DFT results

## Ge3Si3N8 (Pm)
B3LYP results
computed width of the largest electronic gap close to E_F: 5.324 eV
computed E_gap (HOMO-LUMO): 5.324 eV

## ordered InTe0.5Se0.5 (R3m, No. 160), 2D form, thickness 1 layer
HSE06@PBE results
computed energy band gap: 1.79 eV

## NbW2Mo2 (I4mm, No. 107), neutral missing Nb atom, 25-atom cell, chemical potentials of the pure elements
MACE-MPA-0 (machine-learned potential) results
defect formation energy: 4.15 eV

## Na2ZnGeO4 (C2221, No. 20)
SevenNet-0 (machine-learned potential) results
K_0: 64 GPa

## CaCo2As2 (I4/mmm)
MACE-MPA-0 (machine-learned potential) results
mean atomic volume: 16.6 A^3/atom

## ordered TiSi0.5Ge0.5 (C2/m, No. 12)
PBEsol results
remark: without LO-TO splitting
highest Γ-point phonon frequency: 375 1/cm

## Ga5BiAl2O12 (R3)
PBE results
electron effective mass: 0.47 m₀

## Y2TaSbO8 (P2)
PBE results
remark: doubtful
direction-averaged hole mass m_h (harmonic mean): 3.641 m₀

## YInN2 (P-3m1, No. 164), O on the N site (next to 3 In and 3 Y), with 16.7% oxygen
r²SCAN results
lattice parameter a: 3.402 Å
c-axis length: 16.55 Å
⟨d_NN⟩ (dopant site, 6-fold coordination): 2.462 Å
change in cell volume per atom: 1.243 %

## wurtzite AlSb, (11-20) facet, 6.5-Å-thick slab
HSE06@PBE results
computed E_g^dir: 1.425 eV
lab value: bulk AlSb (F-43m): smallest direct gap = 2.27 eV (300 K)

## Ge9Sn2C (Cm, No. 8)
PBEsol results
remark: doubtful: the cell and its end members may not have kept one structure
ΔE_mix vs. P3m1 Ge3Sn and P3m1 Ge3C: -16.56 meV/atom

## 1T-HfSe2, 2D form, 2 monolayers
r²SCAN+rVV10 results
E_vac − E_CBM: 5.00 eV